Sc2Al3N5 (space group Imm2) was studied in PET-OMat-S (machine-learned potential), where its K<sub>0</sub> equals 160 GPa. intermetallic TiRuAl<sub>5</sub> (space group P4/mmm) was studied in PET-OMAD-S (machine-learned potential), where its K<sub>0</sub> equals 113 GPa. Cu<sub>2</sub>TlAlOSe<sub>3</sub> (space group P1) was studied in SevenNet-0 (machine-learned potential), where its K<sub>0</sub> equals 54 GPa. Within PBEsol, intermetallic PtRh<sub>2</sub>Ga (space group Cmmm) is found to have a K<sub>0</sub> of 250 GPa. rubidium tellurate (space group I4/mmm) was studied in PBEsol, where its K<sub>0</sub> equals 60 GPa. Within PBEsol, intermetallic BaZn<sub>3</sub>In (space group I4mm) is found to have a K<sub>0</sub> of 49 GPa. intermetallic YVIr<sub>2</sub>Al (space group I-4m2) was studied in MACE-MPA-0 (machine-learned potential), where its K<sub>0</sub> equals 137 GPa. rock-salt SnAs (space group Fm-3m) was studied in r2SCAN, where its K<sub>0</sub> equals 73 GPa. intermetallic ZnCuAg<sub>4</sub> (space group C2/m) was studied in PBEsol, where its K<sub>0</sub> equals 124 GPa. Within PET-OMat-S (machine-learned potential), intermetallic Pd<sub>5</sub>Pb (space group R32) is found to have a K<sub>0</sub> of 136 GPa. Al3P2As (space group I-4m2) was studied in HSE06, where its K<sub>0</sub> equals 86 GPa. intermetallic LaAu<sub>5</sub> (space group F-43m) was studied in PBEsol, where its K<sub>0</sub> equals 134 GPa. Within PBEsol, the yttrium zirconium nitride Y<sub>2</sub>ZrN<sub>3</sub> (space group P-3m1) is found to have a K<sub>0</sub> of 203 GPa. Within PBEsol, Al<sub>4</sub>BSb<sub>5</sub> (space group Imm2) is found to have a K<sub>0</sub> of 59 GPa. Within PET-OMat-S+D3(BJ) (machine-learned potential), CsGaGeSeS3 (space group P1) is found to have a K<sub>0</sub> of 25 GPa. the indium gallium aluminum antimonide In<sub>2</sub>Ga<sub>2</sub>AlSb<sub>5</sub> (space group Imm2) was studied in PET-OMAD-S (machine-learned potential), where its K<sub>0</sub> equals 45 GPa.